DFT results

crystal & case & functional & remark & result \\
\hline
O-vacancy center (2 adjacent O exchanged for 2 N) near the interface in model 2 of the all-amorphous SiO$_{2}$-on-InGaZnO$_{4}$ heterostructure & in the amorphous InGaZnO$_{4}$, 1.3 Å away from interface 2 & HSE & one site in one model; the defect moves or rebonds away from this site & M$_{tot}$ (spin) for charge state +3 1 μ_B; Hirshfeld spin moment of the N atom carrying the most spin, charge state +3 0.46 μ_B \\
near-interfacial V_O defect with one N atom added, a-Al$_{2}$O$_{3}$ on a-In$_{3}$GaZn$_{2}$O$_{8}$ & in the amorphous In$_{3}$GaZn$_{2}$O$_{8}$, 0.6 Å away from interface 2 & HSE & one site in one model & M$_{tot}$ (spin) for charge state 0 1 μ_B; shortest bond length of the N atom, to Al, charge state 0 1.837 angstrom; q$_{IAO}$(N), charge state 0 -0.69 e; Hirshfeld spin moment of the N atom carrying the most spin, charge state 0 0.75 μ_B \\
Y adatom on a freestanding 2H-MoS$_{2}$ monolayer & - & HSE & the same atoms are lower as another defect; such sites, shapes and spins missed their lab check & total spin moment, charge state +2 1 μ_B; nearest-neighbor Y–S distance in charge state +2 2.58 angstrom; height of the Y atom above the outermost atomic plane (q = +2) 1.83 angstrom; Bader partial charge on the Y atom, cell charge +2 1.69 e; nearest-neighbor Y–S distance in charge state +1 2.45 angstrom; height of the Y atom above the outermost atomic plane (q = +1) 1.47 angstrom \\
O vacancy near the amorphous-Al$_{2}$O$_{3}$/bixbyite-In$_{2}$O$_{3}$(001) interface & 0.0 Å into the bixbyite In2O3 from interface 1, at a site bonded to 1 Al + 2 In & HSE & one site in one model & M$_{tot}$ (spin) for charge state +1 1 μ_B; minimum Al-In distance across the vacancy (q = +1) 2.94 angstrom; Hirshfeld spin moment of the In atom carrying the most spin, charge state +1 0.29 μ_B \\
threefold-coordinated Si atom (Si_2O≡Si•) near the interface of La-doped HfO$_{2}$/SiO$_{2}$ on Si(001) & d = 0.4 Å into Si, interface 4: lower Si(001)/SiO$_{2}$ & HSE & one site in one model & M$_{tot}$ (spin) for charge state +1 0.00 μ_B; shortest bond length of the Si atom, to O, charge state +1 1.61 angstrom; q$_{IAO}$(Si), charge state +1 0.85 e \\
Si vacancy with added H near the interface of SiO2 on Si(001) (model 3) & 3.4 angstroms inside the silicon from interface 1 & HSE & one site in one model & M$_{tot}$ (spin) for charge state +1 0.00 μ_B; shortest bond length of the H atom, to Si, charge state +1 1.492 angstrom; q$_{IAO}$(H), charge state +1 -0.10 e \\
substitutional silicon on the carbon site in the vicinity of the polar-face 4H-SiC/SiO$_{2}$ interface & 6.4 Å from the SiO$_{2}$/4H-SiC(0001) interface (Si face, interface 1), on the SiC side, site bonded to 4 Si & HSE & one site in one model & M$_{tot}$ (spin) for charge state +1 1 μ_B; shortest bond distance from the Si atom, to a neighboring Si, charge state +1 2.169 angstrom; q$_{IAO}$(Si), charge state +1 -0.12 e; Hirshfeld spin moment of the Si atom carrying the most spin, charge state +1 0.22 μ_B \\
Zn replacing Al near the interface of an amorphous Al$_{2}$O$_{3}$ layer on amorphous InGaZn$_{4}$O$_{7}$ & d = 0.9 Å from interface 1 into a-Al$_{2}$O$_{3}$, local coordination 4 × O & HSE & one site in one model & M$_{tot}$ (spin) for charge state 0 1 μ_B; shortest bond length of the Zn atom, to O, charge state 0 1.9 angstrom; q$_{IAO}$(Zn), charge state 0 1.52 e; Hirshfeld spin moment of the O atom carrying the most spin, charge state 0 0.86 μ_B \\
Ta_W–V_Se complex in free-standing monolayer 2H-WSe$_{2}$ & - & HSE & such sites, shapes and spins missed their lab check & total spin moment, charge state +1 0.0 μ_B; nearest-neighbor Ta–Se distance in charge state +1 2.53 angstrom; Bader partial charge on the Ta atom, cell charge +1 1.49 e; total spin moment, charge state 0 1 μ_B; nearest-neighbor Ta–Se distance in charge state 0 2.54 angstrom; Bader partial charge on the Ta atom, cell charge 0 1.50 e \\
free-standing 2H-MoTe$_{2}$ monolayer with O replacing one Te atom and a neighbouring Te atom missing from the same plane & - & HSE & such sites, shapes and spins missed their lab check & total spin moment, charge state +1 1 μ_B; nearest-neighbor O–Mo distance in charge state +1 2.00 angstrom; Bader partial charge on the O atom, cell charge +1 -1.12 e; total spin moment, charge state 0 0.0 μ_B; nearest-neighbor O–Mo distance in charge state 0 2.02 angstrom; Bader partial charge on the O atom, cell charge 0 -1.13 e \\
defect complex V_O + 2 H near the heterointerface of an amorphous Al$_{2}$O$_{3}$ film on amorphous InGaZnO$_{4}$ & in the amorphous Al$_{2}$O$_{3}$, 1.4 Å away from interface 2 & HSE & one site in one model; the passivant doesn't stay bonded at the defect & M$_{tot}$ (spin) for charge state +4 0.00 μ_B \\
single hydrogen atom adsorbed on a suspended MoSi$_{2}$N$_{4}$ monolayer & - & HSE & such sites, shapes and spins missed their lab check & total spin moment, charge state +1 0.0 μ_B; nearest-neighbor H–N distance in charge state +1 1.03 angstrom; height of the H atom above the outermost atomic plane (q = +1) 1.09 angstrom; Bader partial charge on the H atom, cell charge +1 0.45 e; total spin moment, charge state -1 0.0 μ_B; nearest-neighbor H–Si distance in charge state -1 1.48 angstrom \\
an O vacancy with 2 N in place of 2 O beside it near the interface of amorphous HfO2 on amorphous In2O3 & 0.6 Å into the amorphous In2O3 from interface 1 & HSE & one site in one model & M$_{tot}$ (spin) for charge state -2 0.00 μ_B \\
vacant N site near the junction of Si$_{4}$O$_{5}$N$_{2}$ with the (001) surface of Si & d = 3.0 Å from interface 2 into a-Si$_{4}$O$_{5}$N$_{2}$, local coordination 3 × Si & HSE & one site in one model; the defect moves or rebonds away from this site & M$_{tot}$ (spin) for charge state -1 0.00 μ_B; shortest Si–Si internuclear distance across the vacancy with defect charge q = -1 2.96 angstrom \\
Ti replacing Hf near the interface of an amorphous HfO$_{2}$ layer on amorphous SiO$_{2}$ & d = 0.4 Å from interface 2 into a-HfO$_{2}$, local coordination 7 × O & HSE & one site in one model & M$_{tot}$ (spin) for charge state -1 1 μ_B; shortest bond length of the Ti atom, to O, charge state -1 1.881 angstrom; q$_{IAO}$(Ti), charge state -1 1.44 e; Hirshfeld spin moment of the Ti atom carrying the most spin, charge state -1 0.88 μ_B \\
Se vacancy with added 2 H near the interface of amorphous HfO2 on monolayer WSe2 & located in the single layer of WSe$_{2}$, 1.6 Å off interface #1 & HSE06+D3(BJ) & one site in one model & M$_{tot}$ (spin) for charge state -2 0.00 μ_B \\